First-principles data

When valence-band holes in Rb4CaBr6 (space group R-3c, #167) is calculated with r2SCAN + spin-orbit coupling (remark: The holes are so heavy that they may hop rather than move in bands, which the calculation assumes), the Seebeck coefficient at 300 K (doping 1e+18 per cm³) is 624 μV/K, the Seebeck coefficient at 300 K (doping 1e+19 per cm³) is 426 μV/K, the Seebeck coefficient at 300 K (doping 1e+20 per cm³) is 236 μV/K and the Seebeck coefficient at 300 K (doping 1e+21 per cm³) is 84 μV/K. We ran r2SCAN + spin-orbit coupling on valence-band holes in YSeS (space group Immm, #71) (remark: The undoped crystal's own electrons and holes change the coefficient by 10 μV/K or more up to 10¹⁸ per cm³ at 600 K and up to 10²⁰ at 900 K, and the second set's often at heavier doping and lower temperature too. Those values, of which some even have their sign reversed, hang on the gap, and on giving electrons and holes the same relaxation time. r2SCAN usually makes a gap too narrow. HSE06 gives these bands a gap of 1.24 eV) and found that its Seebeck coefficient at 300 K (doping 1e+18 per cm³) is 594 μV/K, its Seebeck coefficient at 300 K (doping 1e+19 per cm³) is 398 μV/K, its Seebeck coefficient at 300 K (doping 1e+20 per cm³) is 215 μV/K and its Seebeck coefficient at 300 K (doping 1e+21 per cm³) is 67 μV/K. When valence-band holes in CaHgO2 (space group R-3m, #166) is calculated with HSE06 + spin-orbit coupling, the Seebeck coefficient at 300 K (doping 1e+18 per cm³) is 560 μV/K, the Seebeck coefficient at 300 K (doping 1e+19 per cm³) is 365 μV/K, the Seebeck coefficient at 300 K (doping 1e+20 per cm³) is 190 μV/K and the Seebeck coefficient at 300 K (doping 1e+21 per cm³) is 81 μV/K. When valence-band holes in Ca4MgS5 (space group Immm, #71) is calculated with HSE06 + spin-orbit coupling, the Seebeck coefficient at 300 K (doping 1e+18 per cm³) is 512 μV/K, the Seebeck coefficient at 300 K (doping 1e+19 per cm³) is 319 μV/K, the Seebeck coefficient at 300 K (doping 1e+20 per cm³) is 154 μV/K and the Seebeck coefficient at 300 K (doping 1e+21 per cm³) is 53 μV/K. When electron carriers in La2Te2S (space group Cmc21, #36) is calculated with r2SCAN + spin-orbit coupling, the Seebeck coefficient at 300 K (doping 1e+18 per cm³) is -439 μV/K, the Seebeck coefficient at 300 K (doping 1e+19 per cm³) is -246 μV/K, the Seebeck coefficient at 300 K (doping 1e+20 per cm³) is -89 μV/K and the Seebeck coefficient at 300 K (doping 1e+21 per cm³) is -16 μV/K. We ran r2SCAN + spin-orbit coupling on valence-band holes in α-YPS (remark: The holes are so heavy that they may hop rather than move in bands, which the calculation assumes) and found that its Seebeck coefficient at 300 K (doping 1e+18 per cm³) is 710 μV/K, its Seebeck coefficient at 300 K (doping 1e+19 per cm³) is 512 μV/K, its Seebeck coefficient at 300 K (doping 1e+20 per cm³) is 313 μV/K and its Seebeck coefficient at 300 K (doping 1e+21 per cm³) is 111 μV/K. When valence-band holes in SmMgGa (space group P-62m, #189) is calculated with r2SCAN + spin-orbit coupling (remark: The undoped crystal's own electrons and holes change the coefficient by 10 μV/K or more up to 10²⁰ per cm³ at 300 K, up to 10²¹ at 600 K and up to 10²¹ at 900 K, and the second set's often at heavier doping and lower temperature too. Those values, of which some even have their sign reversed, hang on the overlap, and on giving electrons and holes the same relaxation time. r2SCAN can close a real gap. In the DFT code and without spin-orbit coupling, HSE06 gives these bands no gap), the Seebeck coefficient at 300 K (doping 1e+18 per cm³) is -26 μV/K, the Seebeck coefficient at 300 K (doping 1e+19 per cm³) is -26 μV/K, the Seebeck coefficient at 300 K (doping 1e+20 per cm³) is -22 μV/K and the Seebeck coefficient at 300 K (doping 1e+21 per cm³) is 21 μV/K. We ran HSE06 + spin-orbit coupling on electron carriers in Y3Cu3Sb4 (space group I-43d, #220) and found that its Seebeck coefficient at 300 K (doping 1e+18 per cm³) is -377 μV/K, its Seebeck coefficient at 300 K (doping 1e+19 per cm³) is -189 μV/K, its Seebeck coefficient at 300 K (doping 1e+20 per cm³) is -59 μV/K and its Seebeck coefficient at 300 K (doping 1e+21 per cm³) is -28 μV/K. We ran r2SCAN + spin-orbit coupling on electrons in La2SnS5 (space group Pbam) (remark: The undoped crystal's own electrons and holes change the coefficient by 10 μV/K or more up to 10¹⁹ per cm³ at 600 K and up to 10¹⁹ at 900 K, and the second set's often at heavier doping and lower temperature too. Those values hang on the gap, and on giving electrons and holes the same relaxation time. r2SCAN usually makes a gap too narrow. HSE06 gives these bands a gap of 0.60 eV) and found that its Seebeck coefficient at 300 K (doping 1e+18 per cm³) is -273 μV/K, its Seebeck coefficient at 300 K (doping 1e+19 per cm³) is -118 μV/K and its Seebeck coefficient at 300 K (doping 1e+20 per cm³) is -40 μV/K. When electrons in SrGaAlTe4 (space group P4/nbm) is calculated with HSE06 + spin-orbit coupling, the Seebeck coefficient at 300 K (doping 1e+18 per cm³) is -320 μV/K, the Seebeck coefficient at 300 K (doping 1e+19 per cm³) is -141 μV/K and the Seebeck coefficient at 300 K (doping 1e+20 per cm³) is -38 μV/K. When electrons in Sc2Te3 (space group R-3) is calculated with HSE06 + spin-orbit coupling, the Seebeck coefficient at 300 K (doping 1e+18 per cm³) is -656 μV/K, the Seebeck coefficient at 300 K (doping 1e+19 per cm³) is -458 μV/K, the Seebeck coefficient at 300 K (doping 1e+20 per cm³) is -259 μV/K and the Seebeck coefficient at 300 K (doping 1e+21 per cm³) is -66 μV/K. We ran HSE06 + spin-orbit coupling on electron carriers in Na2MgAlF7 (space group Imma, #74) and found that its Seebeck coefficient at 300 K (doping 1e+18 per cm³) is -422 μV/K, its Seebeck coefficient at 300 K (doping 1e+19 per cm³) is -230 μV/K and its Seebeck coefficient at 300 K (doping 1e+20 per cm³) is -77 μV/K.